{"compound": "MgNb3S6", "space_group": "P63/mcm", "method": "r²SCAN+rVV10", "theoretical density [g/cm³]": 4.42, "cohesive energy (E_coh) [eV/atom]": 5.50, "density of states at the Fermi energy [per eV per atom]": 0.337}
{"compound": "uranium bismuth selenide U2BiSe", "space_group": "R-3m, #166", "method": "r2SCAN", "theoretical density [g/cm³]": 10.68, "energy relative to competing phases [meV/atom]": 28, "cohesive energy (E_coh) [eV/atom]": 4.85, "density of states at the Fermi energy [per eV per atom]": 0.34}
{"compound": "barium gallium oxide Ba6Ga2O9", "space_group": "I4/m, #87", "method": "r2SCAN", "theoretical density [g/cm³]": 6.00, "energy relative to competing phases [meV/atom]": -13, "cohesive energy (E_coh) [eV/atom]": 5.25}
{"compound": "molybdenum gold nitride Mo2AuN", "space_group": "R-3m, #166", "method": "r2SCAN", "theoretical density [g/cm³]": 12.55, "energy relative to competing phases [meV/atom]": 96, "cohesive energy (E_coh) [eV/atom]": 5.04, "density of states at the Fermi energy [per eV per atom]": 0.57}